Within PBEsol, PdNiSb (space group F-43m) is found to have a bulk modulus of 145 GPa.
Within r2SCAN, Ag substituting for Pd (site 2 of 5) in Pd12AuBi3 (space group P4/mmm) (1 in 24) is found to have a density of states within about 0.4 eV of the Fermi level of 0.491 states/eV per atom.
Ba2SrFeSn2O9 (space group P3m1) was studied in r²SCAN+rVV10 (remark: doubtful: it includes the strain energy of another functional's geometry), where its energy of formation equals -2.4 eV/atom.
Within HSE06, a S substitutional on O (site 1 of 4) in orthorhombic Nb$_2$TiVO$_8$ (space group Imm2) (1 of 24 replaced) (remark: doubtful: it includes the strain energy of another functional's geometry) is found to have a substitution energy of 4.0 eV.
Within DD-r²SCANH, a neutral Se vacancy defect in tetragonal Ba$_2$CdSe$_2$F$_2$ (space group P$\bar{4}$m2) (supercell size: 28 atoms) is found to have a calculated widest gap near the Fermi level of 2.045 eV and a calculated gap between filled and empty levels of 2.045 eV.
the (010) orthorhombic TaNb$_2$Mo$_3$ surface (space group Amm2) (film thickness 9.6 Å) was studied in HSEsol, where its density of states within about 0.2 eV of the Fermi level equals 0.747 states/eV per atom.
Within CHGNet 0.3.0 (machine-learned potential), the (010) surface of Lu2Pt (space group Pnma) (9.2 Å film) is found to have a surface energy of 0.7 J/m2.
A neutral S vacancy defect (next to 2 Mo and 1 V) in orthorhombic VMo$_2$TaS$_8$ (space group Pmm2) (24-atom host supercell, chemical potentials taken from the elemental phases) was studied in rVV10, where its defect formation energy equals 2.8 eV.
Within SG4, orthorhombic Rb$_8$K$_4$As$_3$P (space group Imm2) is found to have a volume of 40 Å³/atom.
Within PET-OMat-S (machine-learned potential), tetragonal IrCo$_4$ (space group I4/mmm) is found to have an elastic constant C44 of 155.7 GPa, a Poisson's ratio (Hill average) of 0.253, a longitudinal speed of sound in a polycrystal of 5.157 km/s, a transverse speed of sound in a polycrystal of 2.966 km/s and an elastic Debye temperature of 432.0 K.
Within HISS, the (100) facet of rubidium lithium fluoride (RbLi2F3) (space group I4/mmm, no. 139) (5.8 Å thick film) is found to have an ionization energy of 9.1 eV.
Within LDA, a two-dimensional crystal of monoclinic InGa$_3$TeSe$_3$ (space group Cm) (1-layer) (remark: doubtful) is found to have an electron affinity of 4.5 eV.
Within mBEEF, a neutral Al vacancy defect in monoclinic SrAlNbO$_5$ (space group C2/c) (32-atom host supercell, chemical potentials taken from the elemental phases) (remark: doubtful: it includes the strain energy of another functional's geometry) is found to have a defect formation energy of 12.1 eV.
Within HSE06, neutral interstitial C in monoclinic TaMo$_3$Ge$_4$Si$_4$ (space group Pm) (supercell size: 24 atoms) is found to have a density of states within about 0.4 eV of the Fermi level of 0.108 states/eV per atom.
Within r2SCAN, a neutral Au vacancy defect (10-fold site) in hexagonal Au$_4$Ag$_7$ (space group P$\bar{6}$m2) (supercell size: 33 atoms) is found to have a mean outward shift of the defect site's first shell of neighbours of -0.168 Å and a largest shift of a host atom of 0.622 Å.
Within r2SCAN, BaIrSbF (space group P4/nmm) is found to have a lattice constant a of 4.312 Å, a lattice constant c of 9.720 Å, a density of 8.643 g/cm³, a mean distance to the nearest neighbour of 2.631 Å and a mean distance from Ir to its 4 nearest neighbours of 2.621 Å.
Within r2SCAN, the Zn3SSeTe (100) surface (space group Imm2, no. 44) (4.0 Å thick film) is found to have a surface energy of 0.3 J/m2.
Within vdW-DF, a two-dimensional crystal of monoclinic In$_2$Ga$_2$Se$_3$Te (space group Pm) (N = 2 layers) (remark: doubtful) is found to have an ionization energy of 5.5 eV.
A Cd substitutional on In in tetragonal AgZn$_2$InTe$_4$ (space group I$\bar{4}$2m) (1 of 4 replaced) was studied in r²SCAN+rVV10 (remark: doubtful: it includes the strain energy of another functional's geometry), where its substitution energy equals 0.5 eV.
Within BEEF-vdW, a C substitutional on N (next to 2 Ga and 2 In) in monoclinic In$_3$Ga$_2$AlN$_6$ (space group P2) (1 of 12 replaced) (remark: doubtful: it includes the strain energy of another functional's geometry) is found to have a substitution energy of 2.9 eV.
Within r²SCAN+rVV10, a two-dimensional crystal of rhombohedral magnesium iodide (space group R$\bar{3}$m) (N = 2 layers) is found to have an electron affinity of 2.6 eV.
Mo substituting for V in CsVCl6 (space group F-43m) (1 in 4) was studied in r²SCAN+SOC, where its net spin moment of the cell equals 0.997 μB, its largest spin moment on one atom equals 0.759 μB and its largest orbital moment on one atom, in size equals 0.336 μB.
A Br substitutional on I in a sheet of CaTlTeI (1 of 9 replaced) was studied in LDA (remark: doubtful: it includes the strain energy of another functional's geometry), where its substitution energy equals -0.5 eV.
Within vdW-DF, a Ti substitutional on Nb (site 3 of 4) in orthorhombic Ta$_3$Nb$_5$P$_8$ (space group Amm2) (1 of 10 replaced) (remark: doubtful: it includes the strain energy of another functional's geometry) is found to have a substitution energy of -0.2 eV.
Within HSE06, SnLaSbO6 (space group P312) is found to have a calculated band gap of 5.0 eV.
Within r2SCAN, an Al substitutional on Pb (next to 1 Se and 5 Te) in triclinic Pb$_4$SeTe$_3$ (space group P$\bar{1}$) (1 of 16 replaced) is found to have a substitution energy of 1.0 eV.
A neutral Pt antisite on the Si site (next to 3 Ir, 1 Pt and 5 Zr) in orthorhombic Zr$_2$IrPtSi$_2$ (space group Pmn2$_1$) (supercell size: 24 atoms) was studied in rMS-RPBEl, where its density of states within about 0.4 eV of the Fermi level equals 0.518 states/eV per atom.
Within LDA, a neutral S vacancy defect (site 4 of 4) in monoclinic Mg$_4$Pb$_4$S$_7$Se (space group C2/m) (32-atom host supercell, chemical potentials taken from the elemental phases) (remark: doubtful: it includes the strain energy of another functional's geometry) is found to have a defect formation energy of 2.8 eV.
orthorhombic Sc$_2$Ga$_3$AlN$_6$ (space group Cmmm) was studied in LDA, where its calculated smallest direct gap equals 0.675 eV.
Within HSE06, a thin film exposing the (110) face of Y$_5$PdTe$_4$ (thickness ≈ 13 Å, indices referred to the ordered cell, S substituted for the outermost Te) is found to have a work function of 2.9 eV.
orthorhombic FrNaLiP (space group Pmn2$_1$) was studied in r²SCANh, where its calculated band gap equals 1.2 eV.
the (100) tetragonal KAg$_2$PSe$_4$ surface (space group I$\bar{4}$2m) (film thickness 10.3 Å) was studied in HSE06, where its mean distance to the nearest neighbour equals 2.465 Å, its distance between the film's outermost nuclei equals 9.772 Å and its shortest distance between two atoms equals 2.198 Å.